- an extra H atom in amorphous Cu60Zr40, in one cell, at the highest saddle of the easiest endless path, with nearby atoms Cu 1.67, Zr 2.07, Zr 2.14, Zr 2.33 Å away: r2SCAN (remark: a learned potential made the glass) ν_imag of H, frozen host, lowest of three modes 353 cm^-1, frozen-host H vibrational frequency ν_2 (second of three in ascending order) 987 cm^-1, H vibrational frequency (frozen host, highest of three modes) 1319 cm^-1